{"formula": "TiCoRuAl", "sg": "F-43m", "xc": "r2SCAN meta-GGA", "phonon free energy at 50 K [meV atom⁻¹]": 47, "phonon free energy at 100 K [meV atom⁻¹]": 46, "phonon free energy at 200 K [meV atom⁻¹]": 36, "phonon free energy at 298 K [meV atom⁻¹]": 17, "phonon free energy at 600 K [meV atom⁻¹]": -82, "phonon free energy at 1000 K [meV atom⁻¹]": -271}
{"formula": "CoYSi2", "sg": "No. 63", "xc": "r2SCAN meta-GGA", "energy below which phonons contribute half of the electrical resistivity at 77 K [meV]": 13}
{"formula": "NiPS3", "sg": "R-3", "case": "at 300 K", "xc": "r2SCAN+rVV10", "κL [W/m·K]": 8.8, "isotopically pure lattice thermal conductivity [W/m·K]": 8.9, "lattice thermal conductivity including grain-boundary scattering (100 nm grains) [W/m·K]": 5.4, "lattice heat diffusivity [mm²/s]": 4.6, "CV/V [MJ/(m³ K)]": 1.90, "heat-capacity-weighted anharmonic phonon linewidth as a percentage of frequency": 1.1}
{"formula": "CdCl2-type CdBr2", "sg": "No. 166", "xc": "r2SCAN and r2SCAN+rVV10", "static εr": 7, "measured": "static permittivity = 8.6 (293 K, at 500 kHz)"}
{"formula": "BiSc3S6", "sg": "P21/m", "xc": "HSE06 with spin–orbit coupling", "intrinsic electrical conductivity divided by the relaxation time at 900 K [×10¹⁸ per Ω m s]": 2.6e-05}
{"formula": "Ga2TaSbO8", "sg": "Cmmm", "case": "at 300 K", "xc": "r2SCAN meta-GGA", "frequency at which the normalised accumulated lattice thermal conductivity for 100 nm crystallites reaches 50% [cm-1]": 122, "frequency at which the normalised accumulated lattice thermal conductivity for 100 nm crystallites reaches 90% [cm-1]": 293}
{"formula": "NaAlW2O8", "sg": "C2/c", "case": "at 300 K", "xc": "r2SCAN meta-GGA", "median mean free path Λ of thermal energy carriers [nm]": 7.3, "median group velocity of heat-carrying phonons [km/s]": 2.0, "median lifetime of heat-carrying phonons [ps]": 3.2}
{"formula": "DyOF", "sg": "R-3m", "case": "at 600 K", "xc": "r2SCAN meta-GGA", "median mean free path Λ of thermal energy carriers [nm]": 9.8, "median group velocity of heat-carrying phonons [km/s]": 2.8, "median lifetime of heat-carrying phonons [ps]": 3.6}